Simulation summary

Calculations on Ba3SnSe3S (R3m) with r²SCAN yield a CBM effective mass of 0.30 m₀.

With r²SCAN, we obtain for dolomite-type SrSn(BO3)2 (R-3) a CBM effective mass of 0.66 m₀.

Calculations on SnZrS3 (Pnma, No. 62) with r2SCAN+rVV10 yield a CBM effective mass of 0.85 m₀.

Calculations on In3P2SBr (Pmn2_1, No. 31) with r2SCAN+rVV10 yield a CBM effective mass of 0.18 m₀.